First-principles data

optB88-vdW predicts that a free-standing 2D crystal of TiSTe [R-3m, No. 166] (1L nanosheet) has an average DOS within approximately ±0.2 eV of the Fermi level of 0.509 states/eV per atom.